At the DFT-r2SCAN level, the InZr2N(11-20) surface (R-3m, #166) (6.5 Å thin film) shows a surface energy of 1.67 J/m^2. According to DFT-PBEsol, the BiCuO3(001) surface (P21/c, #14) (4.2 Å thin film) has a surface energy of 0.36 J/m^2.